Computed values

formula; system; theory; remark; projectile depth in the 35.3 fs snapshot [Å]; projectile depth in the 52.4 fs snapshot [Å]; projectile depth in the 123.2 fs snapshot [Å]; projectile depth in the 206.6 fs snapshot [Å]; projectile depth in the 290.3 fs snapshot [Å]; projectile depth in the 374.3 fs snapshot [Å]
silicon (100) (clean p(2×2) buckled-dimer starting surface, added chlorine coverage 10.2 nm⁻²); one impact of a neutral 50 eV Ar atom, normal incidence, aimed at a point 0.1 Å from the middle of the widest gap between the top atoms, trajectory passing 0.29 Å from Cl 1.1 Å below the top and 0.60 Å from Si 3.0 Å below the top, slab at 0 K, depth measured down from the host's highest atom, negative above it; r2SCAN molecular dynamics; "the slab is thin for this impact; one trajectory, not a mean"; 0.36; 0.46; 0.13; -0.74; -1.68; -2.60